Compound	Case	Theory	Mean bond length from Pt to the ligand's ring N [Å]	Mean bond length from Pt to water [Å]	Number of hydrogen bonds donated to the outer waters	Number of hydrogen bonds accepted from the outer waters
aqueous species Pt(C3H4N2)2(H2O)2²⁺	square planar, singlet, ligand bound by 2 ring N, protonated at ring N ×2; ligand, in any protonation state: imidazole	B3LYP-D4/C-PCM with 12 explicit outer waters	1.996	2.075	6	1